the gas-phase dissociation AlH2(NHtBu)⁻ → AlH2⁻ + NHtBu | ωB97M-V//ωB97X-D3(BJ) (remark: not checked against measurements; the ion is at best metastable) | 0 K dissociation energy 3.12 eV
Mo on Ni's site in amorphous Ni50Ta50, mean over sites | PBEsol on r2SCAN geometries (remark: not checked against measurements; a learned potential made the glass; only 2 sites gave a value) | substitution energy relative to bulk Mo and bulk Ni 1.09 eV
monoclinic hafnium dioxide (space group No. 14), Ir interstitial (Ir_i), charge -1, atom: Hf with 7 O at 2.05 to 2.37 Å and 1 Ir at 2.63 Å, 2.6 Å from the defect | PBEsol ΔSCF on r2SCAN geometries (remark: such values missed their lab check, which had only other elements; the frozen core may make Hf's shifts 10 to 20% too large; less sure, as charge may have moved towards the hole) | ΔBE(Hf 4f) vs. defect-free bulk -0.70 eV
wurtzite AlN with Zn on 8.33% of the cation sites and Si on 8.33% of the cation sites, (0001) film at -1% biaxial strain, one quasi-random Al40Zn4Si4N48 cell, single domain | r2SCAN (remark: not checked against measurements) | e33 1.17 C/m² | e31 -0.62 C/m² | e15 -0.37 C/m² | effective piezoelectric stress coefficient e31,f of a clamped film -0.93 C/m²
cubic cadmium(II) sulfide (space group No. 216), Sn dopant on a S site (SnS) | DD-RSH-CAM | closest tin–sulfur distance, charge state +4 2.57 Å | Sn displacement from the ideal lattice site, charge state +4 2.05 Å | closest tin–cadmium distance, charge state +1 2.93 Å | Sn displacement from the ideal lattice site, charge state +1 0.02 Å | closest tin–cadmium distance, charge state 0 2.72 Å | Sn displacement from the ideal lattice site, charge state 0 0.05 Å
F⁻ + GeCl2⁺ ion-pair channel of gas-phase GeFCl2 under electron impact | B2GP-PLYP-D3(BJ)//ωB97X-D3(BJ) (remark: not checked against measurements) | minimum energy thermochemically required for the reaction at 0 K 9.89 eV
LaRhZn (space group No. 62), r2SCAN-relaxed structure, b < a < c | r2SCAN+SOC | average carrier speed at the Fermi level 3.70 ×10⁵ m/s
P(NH2) + H⁺ + 2e⁻ channel in the electron ionization of gas-phase PH(NH2) | ωB97M-V//ωB97X-D3(BJ) (remark: not checked against measurements; a structure keeps a stray imaginary mode; a ground state's spin is unsure) | minimum energy thermochemically required for the reaction at 0 K 16.73 eV
the reaction SiF2I* → SiFI* + F* on Si-terminated ZrSi2(021) (axes c < a < b) | harmonic transition-state theory on r2SCAN+rVV10//rev-vdW-DF2 (remark: the same calculation in rev-vdW-DF2 missed its lab check on barriers) | log10 k_fwd (s⁻¹) at 200 °C 1.0 | log10 k_fwd (s⁻¹) at 300 °C 3.0 | log10 k_fwd (s⁻¹) at 400 °C 4.4 | log10 of the backward rate constant in site⁻¹ s⁻¹ at 300 °C and unit coverages 1.2
amorphous SiBCN network in which 8% of the atoms are hydrogen (simulation cell Si28B24N54C8H10), reaction B-N + HF → B-F + H-N of one molecule with one B-N bond, at one 1.45 Å bond picked for a low transition state and for a low product, with the attacked B bonded to 3 N, and the leaving N to 1 H and 2 B at angles of 104° and 118° to the bond | rev-vdW-DF2 on r2SCAN+rVV10 geometries (remark: the same calculation in r2SCAN+rVV10 missed its lab check on reaction energies; the glass is a bond-switching model; this glass's gap and easiest reactions may be those of defects; the attacked bond doesn't fully break) | ΔrE relative to the infinitely separated molecule and glass, negative if exoergic -2.54 eV
ZrO2:Si (6.25 cat%) in the monoclinic P21/c phase, +1% biaxial strain relative to the polar phase's (111) plane, lowest-energy orientation for this phase, one Zr30Si2O64 SQS cell | r2SCAN+rVV10 (remark: the monoclinic phase is strongly distorted) | average effective coordination number of Si 4.0 | mean Si bond length 1.665 Å | average effective coordination number of Zr 6.0 | mean Zr bond length 2.126 Å | average effective coordination number of O 2.8 | mean O bond length 2.071 Å
H solute atom at the [1-10]-axis Σ11 symmetric tilt CSL boundary on the (113) plane of fcc Al, one segregated atom for every 0.93 nm² of boundary | RPBE (remark: only its sign in r2SCAN was checked against measurements) | Δ(2γ_int) per solute atom in the Rice-Wang model, solute in the as-cleaved position (negative = embrittling) -0.44 eV
rutile TiO2 with 1 Ge for Ti in 16 formula units, stress-free, space group Fmmm, the ideal rutile cell's axes a ≤ b | PBEsol (remark: not checked against measurements) | unit cell parameter a 4.584 Å | unit-cell dimension b 4.584 Å | unit-cell edge length c 2.938 Å | formula-unit volume 30.86 Å^3 | max. cell-angle deviation from 90° 0.1 deg
wurtzite AlN(0001) capacitor with shorted MoSi2(110) electrodes, 8 cation planes thick, tetragonal MoSi2 strained to fit the film, abrupt single-domain model, at the interface that the polarization points away from | r2SCAN+rVV10 (remark: not checked against measurements; an electrode reconstructed) | areal number density of film N to electrode Si contacts 6.7 per nm² | shortest N(film)–Si(electrode) distance 1.80 Å | average N(film)–Si(electrode) contact distance 1.82 Å | areal number density of film N to electrode Mo contacts 5.3 per nm² | shortest N(film)–Mo(electrode) distance 2.37 Å | average N(film)–Mo(electrode) contact distance 2.41 Å
SiO2 (amorphous, surface OH: 4.1 nm⁻²), band of the bend of OH bonded to Si (mixed with the Si-O stretch of OH bonded to Si; umbrella of SiH3 bonded to O; the 2nd highest in wavenumber of 3 such; one mode per cell) at the reacting site after the step O-H* + SiH3(NiPr2) → O-SiH3* + HNiPr2, A_cell = 1.5 nm² | rev-vdW-DF2 (remark: such values missed their lab check in r2SCAN+rVV10; one small patch, and a learned potential made the glass; the product may have lower forms) | harmonic frequency ω 973 cm⁻¹
clean TiN(100), C atom (in C3H5O2; bonded to 3 H and C) of reacted EtCOOH (split into C3H5O2 (on Ti) and H (on Ti)), at a coverage of 0.86/nm² | PBEsol ΔSCF on r2SCAN+rVV10 geometries (remark: its lab check passed, but had no case like this; other products may be lower; the hole is probably overscreened in this small cell; a charge-transfer final state, so the main line may lie higher) | binding energy Eb of the carbon 1s level with respect to the Fermi energy after calibration to one experimental line 286.06 eV
a-In-Zn-O (cation ratio In:Zn = 1:5), H atom (neighbours Zn at 1.66 Å (which has 3 O), Zn at 1.92 Å (4 O); nearest O at 2.45 and 2.49 Å) at interstitial H (charge -1; as H on metal; nearest metals Zn at 1.7 Å, Zn at 1.9 Å, In at 2.5 Å, Zn at 2.6 Å and Zn at 2.7 Å) | HSE06 on r2SCAN geometries (remark: such values missed their lab check, which had only other elements; a learned potential made the glass; usually not the lowest form at this charge) | ²H QCC (C_Q) 0.063 MHz | η (EFG) 0.13
one Pt atom on free-standing graphene with a divacancy whose 4 rim atoms each carry one H, where it lands | r2SCAN+rVV10 (remark: this method missed its lab check) | distance of the atom from the monolayer mid-plane 2.19 Å
amorphous mixed oxide of indium, gallium and zinc in the atomic proportions 2:1:1, O atom (neighbours Ga at 1.84 Å (which has 4 O), Zn at 1.92 Å (4 O), In at 2.17 Å (6 O), In at 2.59 Å (5 O); 2.63 Å from the defect) at an O vacancy (charge 0; the missing O was bonded to 2 In and 1 Ga; nearest metals In at 1.6 Å, In at 1.8 Å, In at 2.7 Å, Ga at 2.8 Å and Ga at 3.4 Å) | r2SCAN (remark: such values missed their lab check; a learned potential made the glass) | ¹⁷O quadrupolar coupling constant C_Q -2.23 MHz | η (EFG) 0.82
low-density amorphous structure of InGaZnO4 at 5.24 grams per cubic centimetre, Ga atom (bonded to 4 O at 1.86 to 1.94 Å), no defects, quench #2 | LAK on r2SCAN geometries (remark: such values missed their lab check; a learned potential made the glass) | ⁷¹Ga quadrupolar coupling constant C_Q 20.2 MHz
Mo(110), with half a layer of O in threefold hollows (2×1), Xe atom (no bond to the surface) of reacted XeF2 (split into Xe (with no bond to the surface) and 2 × F (on Mo)), coverage 0.89 per nm² | r2SCAN+rVV10 (remark: other products may be lower) | height h above the top non-H atom of the adsorbate-free slab 2.5 Å
Ru at the Σ3 (112)[1-10] symmetric tilt grain boundary in fcc Rh, one solute atom per 0.71 nm² | r2SCAN (remark: this method missed its lab check) | impurity segregation energy from substitutional solution in bulk rhodium, energetically most favourable site (negative if bound) -0.02 eV
dissociation HNO3 ⇌ NO3⁻ + H⁺ in water, ligand, in any protonation state: nitrate | r2SCAN-D4/SMD//B3LYP-D4 with no outer waters and a literature proton hydration energy (remark: the same calculation in ωB97M-V/SMD missed its lab check; the method's mean absolute error on like measurements is 3.4 log units) | −log₁₀ Ka (T = 25 °C) -3.4
the reaction Ir(MeCp)(chd)* + O* → Ir(cyclo[C(CH2)CHCHCHCH])(chd)* + OH* on Ir(111) precovered with 5.0 O per nm², 1.61 nm² cell, chd: 1,3-cyclohexadiene | rev-vdW-DF2 (remark: this method missed its lab check on clean surfaces' barriers) | E_act vs. separately adsorbed reactants 1.23 eV